First-principles data

| Formula | Symmetry | System | Method | Result | expt. |
|---|---|---|---|---|---|
| LiYSSe | R3m | - | HSE06+BSE | Eb (lowest direct exciton) 0.437 eV; lowest bright exciton energy 3.296 eV; index of refraction n at a wavelength of 589 nm accounting for electron-hole attraction 2.765 | - |
| palmierite-type Ba3Nb2O8 | R-3m, #166 | biaxial ε∥ = -0.8%, (0001) plane | HSE06+BSE | Eb (lowest direct exciton) 1.227 eV; lowest bright exciton energy 5.107 eV; index of refraction n at a wavelength of 589 nm accounting for electron-hole attraction 2.000 | - |
| Cs2KYNb2O8 | P3m1, #156 | - | HSE06+BSE | Eb (lowest direct exciton) 1.712 eV; lowest bright exciton energy 4.790 eV; index of refraction n at a wavelength of 589 nm accounting for electron-hole attraction 1.891 | - |
| Li6PO5F | F-43m, #216 | - | HSE06+BSE | Eb (lowest direct exciton) 1.647 eV; lowest bright exciton energy 5.540 eV; index of refraction n at a wavelength of 589 nm accounting for electron-hole attraction 1.623 | - |
| Na2SnF6 | P-31m, #162 | - | HSE06+BSE | Eb (lowest direct exciton) 2.869 eV; lowest bright exciton energy 5.344 eV; index of refraction n at a wavelength of 589 nm accounting for electron-hole attraction 1.471 | - |
| Ag2TeF6 | P-31m, #162 | - | HSE06+BSE | Eb (lowest direct exciton) 1.203 eV; lowest bright exciton energy 2.747 eV; index of refraction n at a wavelength of 589 nm accounting for electron-hole attraction 1.984 | - |
| KAgSiF6 | P312, #149 | - | HSE06+BSE | Eb (lowest direct exciton) 3.058 eV | - |
| SbF3 | Ama2, #40 | - | HSE06+BSE | Eb (lowest direct exciton) 1.234 eV; lowest bright exciton energy 4.794 eV; index of refraction n at a wavelength of 589 nm accounting for electron-hole attraction 1.907 | refractive index = 1.667 (at 589 nm, greatest principal value) |